* InAlP2 (P-4m2) doped with tin to 6.8×10²⁰ cm⁻³ (6.25% of the aluminum sites), ordered-alloy model without spin-orbit coupling, periodic arrangement of neutral dopant atoms, undoped bulk r2SCAN cell dimensions: TASK on r²SCAN geometries (remark: not checked against measurements; one dopant per cell can't show mixed charge states) free carriers per dopant in the host bands 0.00
* β-Ga2O3 (C2/m) with Pb on 1.67% of the Ga sites (6.3×10²⁰ cm⁻³), periodic array of neutral dopants, site beside 6 O, at the undoped r2SCAN lattice, site symmetry m, no spin-orbit coupling: r2SCAN (remark: not checked against measurements; another form is close in energy, and other methods may prefer it; one dopant per cell can't show mixed charge states) free carriers per dopant in the host bands 0.00
* 2H-MoTe2 (P63/mmc) with a substitutional Sn_Mo density of 5.4×10²⁰ cm⁻³ (4.17% of the Mo sublattice), periodically doped bulk layered solid, neutral dopants, cell held at the pristine r2SCAN+rVV10 size and shape, no spin-orbit interaction: TASK on r²SCAN+rVV10 geometries (remark: not checked against measurements; one dopant per cell can't show mixed charge states) free carriers per dopant in the host bands 0.00
* cubic In2O3 (Ia-3) doped with 1.9×10²¹ cm⁻³ Se (4.17% of the O sites), neutral dopants in a periodic supercell, undoped r2SCAN lattice parameters, without SOC: HSE06 on r²SCAN geometries (remark: not checked against measurements) free carriers per dopant in the host bands 0.00, calculated Eg (undoped host) 2.587 eV